Within PET-OMat-S (machine-learned potential), Pd4Pt3 in Imm2, no. 44 is found to have a G_Hill of 41.19 GPa, an E_VRH of 115.5 GPa, an isotropic Poisson ratio (VRH) of 0.402, a speed of sound (longitudinal, polycrystalline) of 4.015 km s⁻¹, a transverse wave speed cT in a polycrystalline solid of 1.625 km s⁻¹ and a Debye temperature from elastic wave velocities of 220.3 K.
Within DFT (r2SCAN), Ta2CoNiSi4 in Pm, no. 6 is found to have a density of states within about 0.2 eV of the Fermi energy of 0.381 states/eV per atom.
Within DFT (PBEsol), CmPt2 in Fd-3m (-0.5% uniaxial strain along [111]) is found to have a density of states within about 0.2 eV of the Fermi energy of 0.501 states/eV per atom, a maximum local spin moment of 6.686 Bohr magnetons, an energy difference ΔE with respect to the unstrained lattice of 0.368 meV/atom and a tension-positive uniaxial stress of -1.280 GPa.
Within HSE12s, SrCo3 in R-3m (on the lattice of SrCu3) is found to have a density of states within about 0.2 eV of the Fermi energy of 0.372 states/eV per atom, a spin polarisation near the Fermi level of -14.06 % and a maximum local spin moment of 2.065 Bohr magnetons.